DFT results

compound, system, functional, remark, result
gas-phase reaction SiF2(CH3)2 → SiF(CH2)(CH3) + HF, -, r2SCAN-D4//PBE0-D3(BJ), the same calculation in ωB97M-V missed its lab check on main-group barriers; the saddle lies below the separated products, activation enthalpy at 298 K (one step) 359.1 kJ/mol
gas-phase reaction Ti(OMe)3(OtBu) → Ti(OH)(OMe)3 + Me2C=CH2, -, ωB97M-V//PBE0-D3(BJ), not checked against measurements, enthalpy of activation at 298 K (one step) 221.9 kJ/mol; Gibbs free energy of activation at 298 K and 1 bar (one step) 222 kJ/mol; Gibbs free energy of activation at 500 K and 1 bar (one step) 221 kJ/mol; Gibbs free energy of activation at 700 K and 1 bar (one step) 219 kJ/mol
gas-phase reaction SiMe3(OEt) → SiHMe3 + MeCHO, -, CCSD(T)//PBE0-D3(BJ), not checked against measurements, enthalpy of activation at 298 K (one step) 304.9 kJ/mol
gas-phase reaction MoO2F2 + HI → MoO2FI + HF, -, CCSD(T)//ωB97X-D3(BJ), "the same calculation in ωB97M-V missed its lab check on activation energies; its basis overbinds saddles with such heavy atoms, so the barrier is probably too low", singlet TS enthalpy relative to isolated reactants (T = 298 K) 39.3 kJ/mol
gas-phase reaction Si(CH3)3(OCH3) + HOSiH2OSiH2OH → Si(CH3)3(OSiH2OSiH2OH) + CH3OH, path: proton relay through the neighboring OH; second reactant: a molecular model of a pair of neighbouring silanols; surface modeled: silica, r2SCAN-D4//ωB97X-D3(BJ), not checked against measurements; the direct proton transfer may be lower, singlet TS enthalpy relative to isolated reactants (T = 298 K) 101.1 kJ/mol
gas-phase reaction CH3NC(CH3)NCO → CH3NCCH2 + NHCO, -, PBE0-D3(BJ)//ωB97M-V, the same calculation in ωB97M-V missed its lab check on main-group barriers, activation enthalpy at 298 K (one step) 179.7 kJ/mol
gas-phase reaction Nb(NEtMe)5 + H2O → Nb(NEtMe)4(OH) + HNEtMe, -, r2SCAN-D4//PBE0-D3(BJ), not checked against measurements; the reactants first form a complex; the barrier from the reactants' complex may be much higher, "H_TS − ΣH(separated reactants) at 298 K, one step -12.4 kJ/mol"
gas-phase reaction SiMe3Cl + NH3 → SiMe2Cl(NH2) + CH4, -, ωB97M-V//PBE0-D3(BJ), not checked against measurements; the barrier from the reactants' complex may be much higher, "H_TS − ΣH(separated reactants) at 298 K, one step 225.4 kJ/mol; single-step activation free energy from separated reactants at 298 K and 1 bar 269 kJ/mol; single-step activation free energy from separated reactants at 500 K and 1 bar 299 kJ/mol; single-step activation free energy from separated reactants at 700 K and 1 bar 330 kJ/mol"
the gas-phase reaction IrCp(cod) + NH3 → Ir(NH2)(cod) + CpH, "cod: 1,5-cyclooctadiene", PBE0-D3(BJ)//ωB97M-V, not checked against measurements; the saddle lies below the separated products; the barrier from the reactants' complex may be much higher, "H_TS − ΣH(separated reactants) at 298 K, one step 127.4 kJ/mol"
the gas-phase reaction Ba(NEtMe)2 → BaH(NEtMe) + MeN=CHMe, -, CCSD(T)//PBE0-D3(BJ), not checked against measurements; the saddle lies below the separated products, enthalpy of activation at 298 K (one step) 89.3 kJ/mol
the gas-phase protolysis IrF6 + HN(CH3)2 → Ir(N(CH3)2)F5 + HF, -, PW6B95-D3(BJ)//ωB97X-D3(BJ), the same calculation in ωB97M-V missed its lab check on activation energies; spin-contaminated; strong spin-orbit coupling is left out, ΔH‡(298 K) relative to separated reactants on the doublet surface 8.1 kJ/mol
gas-phase reaction Ni(Me-amd)2 → Ni(Me-amd)(CH3) + CH3NCNCH3, "Me-amd: N,N'-dimethylacetamidinate", r2SCAN+rVV10//PBE0-D3(BJ), "the same calculation in ωB97M-V missed its lab check on main-group barriers; the saddle lies below the separated products; a bond opens before this saddle, over an unknown barrier; the products need a change of spin", activation enthalpy at 298 K (one step) 190.0 kJ/mol
gas-phase silylation CoCp2 + SiH4 → Co(SiH3)Cp + CpH, -, PBE0-D3(BJ)//ωB97X-D3(BJ), not checked against measurements, transition-state enthalpy relative to the free reactants at 298 K for the quartet pathway 135.1 kJ/mol
gas-phase reaction Zr(NEtMe)4 → Zr(NHMe)(NEtMe)3 + C2H4, -, PBE0-D3(BJ), not checked against measurements, enthalpy of activation at 298 K (one step) 259.2 kJ/mol; one-step entropy change on activation at 298 K and 1 bar -5 J/(mol K)
gas-phase reaction Ru(chd)(CO)2 + Si(OH)(OSiH3)3 → RuH(OSi(OSiH3)3)(chd)(CO)2, "second reactant: a molecular model of a lone silanol; surface modeled: silica; chd: 1,3-cyclohexadiene", r2SCAN-D4//ωB97X-D3(BJ), "not checked against measurements; part of the path wasn't followed, so the barrier may be higher", singlet TS enthalpy relative to isolated reactants (T = 298 K) 52.0 kJ/mol
gas-phase reaction PH2(SH) → PH + H2S, -, ωB97M(2)//PBE0-D3(BJ), not checked against measurements; the products need a change of spin, enthalpy of activation at 298 K (one step) 246.3 kJ/mol
gas-phase abstraction reaction of SiHCl3 with CF3 to give SiCl3 and CHF3, -, PW6B95-D3(BJ)//ωB97X-D3(BJ), the same calculation in ωB97M-V missed its lab check on activation energies, ΔH‡(298 K) relative to separated reactants on the doublet surface 13.6 kJ/mol
gas-phase reaction Al(EtCp) → AlH + cyclo[C(CHCH3)CHCHCHCH], -, optB88-vdW//PBE0-D3(BJ), the same calculation in ωB97M-V missed its lab check on main-group barriers; the saddle lies below the separated products, activation enthalpy at 298 K (one step) 179.5 kJ/mol
the gas-phase reaction Ba(NEt2)2 → BaH(NEt2) + EtN=CHMe, -, PBE0-D3(BJ), not checked against measurements; the saddle lies below the separated products, enthalpy of activation at 298 K (one step) 94.9 kJ/mol; one-step entropy change on activation at 298 K and 1 bar -8 J/(mol K)
gas-phase reaction HCl + Si(OH)(OSiH3)3 → H2O + SiCl(OSiH3)3, second reactant: a molecular model of a lone silanol; surface modeled: silica, PBE0-D3(BJ)//ωB97X-D3(BJ), not checked against measurements, singlet TS enthalpy relative to isolated reactants (T = 298 K) 73.0 kJ/mol
the gas-phase protolysis SiCl4 + H2O → SiCl3OH + HCl, -, PW6B95-D3(BJ)//ωB97X-D3(BJ), the same calculation in ωB97M-V missed its lab check on activation energies, singlet TS enthalpy relative to isolated reactants (T = 298 K) 86.3 kJ/mol
gas-phase reaction SeH(SH) → Se + H2S, -, ωB97M-V//PBE0-D3(BJ), not checked against measurements; the saddle lies below the separated products; the products need a change of spin, enthalpy of activation at 298 K (one step) 161.7 kJ/mol; Gibbs free energy of activation at 298 K and 1 bar (one step) 163 kJ/mol; Gibbs free energy of activation at 500 K and 1 bar (one step) 163 kJ/mol; Gibbs free energy of activation at 700 K and 1 bar (one step) 165 kJ/mol
the gas-phase reaction Nb(CH3)3Cl2 → Nb(CH2)(CH3)Cl2 + CH4, -, rev-vdW-DF2//PBE0-D3(BJ), the same calculation in ωB97M-V missed its lab check on main-group barriers, activation enthalpy at 298 K (one step) 130.8 kJ/mol
gas-phase reaction WCl6 + N2H4 → W(NH2NH)Cl5 + HCl, -, PW6B95-D3(BJ)//ωB97X-D3(BJ), the same calculation in ωB97M-V missed its lab check on activation energies, singlet TS enthalpy relative to isolated reactants (T = 298 K) 47.6 kJ/mol
the gas-phase reaction Si(CH3)3(N(C(CH3)(NCH(CH3)2))(CH(CH3)2)) → Si(CH3)3(N(C(CH3)(NH))(CH(CH3)2)) + CH3CHCH2, -, RPBE//PBE0-D3(BJ), the same calculation in ωB97M-V missed its lab check on main-group barriers, activation enthalpy at 298 K (one step) 237.6 kJ/mol
the gas-phase reaction SnH3(iBu) → SnH2 + isobutane, -, ωB97M-V//PBE0-D3(BJ), not checked against measurements, enthalpy of activation at 298 K (one step) 234.2 kJ/mol; Gibbs free energy of activation at 298 K and 1 bar (one step) 233 kJ/mol; Gibbs free energy of activation at 500 K and 1 bar (one step) 233 kJ/mol; Gibbs free energy of activation at 700 K and 1 bar (one step) 233 kJ/mol
the gas-phase protolysis BCl3 + CH3OH → BCl2OCH3 + HCl, -, r2SCAN-D4//ωB97X-D3(BJ), the same calculation in ωB97M-V missed its lab check on activation energies, singlet TS enthalpy relative to isolated reactants (T = 298 K) 7.7 kJ/mol
exchange reaction TiI4(g) + SiCl4(g) → TiClI3(g) + SiCl3I(g), -, ωB97M-V//ωB97X-D3(BJ), not checked against measurements, singlet TS enthalpy relative to isolated reactants (T = 298 K) 125.2 kJ/mol
gas-phase reaction MoOCl4 + Si(NH2)(OSiH3)3 → MoO(NH2)Cl3 + SiCl(OSiH3)3, second reactant: a molecular model of an amino group on oxide; surface modeled: silicon oxynitride, ωB97M-V//ωB97X-D3(BJ), not checked against measurements, singlet TS enthalpy relative to isolated reactants (T = 298 K) 10.8 kJ/mol
gas-phase reaction CuEt → CuH + C2H4, -, r2SCAN-D4//PBE0-D3(BJ), not checked against measurements, enthalpy of activation at 298 K (one step) 167.3 kJ/mol
the gas-phase reaction IrCp(C2H4)2 + NH3 → Ir(NH2)(C2H4)2 + CpH, -, ωB97M(2)//PBE0-D3(BJ), not checked against measurements; the saddle lies below the separated products; the barrier from the reactants' complex may be much higher, "H_TS − ΣH(separated reactants) at 298 K, one step 163.7 kJ/mol"
gas-phase reaction Ta(NEt)(OtBu)3 → Ta(NEt)(OH)(OtBu)2 + Me2C=CH2, -, ωB97M-V//PBE0-D3(BJ), not checked against measurements, enthalpy of activation at 298 K (one step) 236.7 kJ/mol; Gibbs free energy of activation at 298 K and 1 bar (one step) 233 kJ/mol; Gibbs free energy of activation at 500 K and 1 bar (one step) 231 kJ/mol; Gibbs free energy of activation at 700 K and 1 bar (one step) 229 kJ/mol